First-principles data

Formula	Symmetry	Theory	Bulk modulus K [GPa]
Al₄CoPr₂Si₂	No. 139	r²SCAN	93
Ni₉ZnO₁₀	No. 2	r²SCAN+U	211
AlMo₅Ge₂	No. 140	r²SCAN	222
BaUO4	Pbcm	r²SCAN	100
Nb₈Ti₇YC₁₆	No. 2	r²SCAN	272
In₃LaS₆	No. 11	r²SCAN	68
Y₂P₄O₁₃	No. 15	r²SCAN+rVV10	71
Cu₂EuLiAs₂	No. 164	r²SCAN	77